First-principles data

- CHC(CH)O* + O* -> CHC(C)O* + OH* on Ru (10-15): harmonic transition-state theory on RPBE//rev-vdW-DF2 log10 k_fwd (s⁻¹ per site, unit coverages) at 200 °C -4.3, log10 k_fwd (s⁻¹ per site, unit coverages) at 300 °C -1.2, log10 k_fwd (s⁻¹ per site, unit coverages) at 400 °C 0.9, common logarithm of the rate constant of the back reaction in s⁻¹ per site, at 300 °C and unit coverages -0.7
- the reaction CH2CCH* → CHCCH* + H* on Mo(110): harmonic transition-state theory on RPBE//rev-vdW-DF2 base-10 logarithm of the forward reaction rate constant in s⁻¹ at 200 °C 5.4, base-10 logarithm of the forward reaction rate constant in s⁻¹ at 300 °C 6.7, base-10 logarithm of the forward reaction rate constant in s⁻¹ at 400 °C 7.6, common logarithm of the rate constant of the back reaction in s⁻¹ per site, at 300 °C and unit coverages 4.3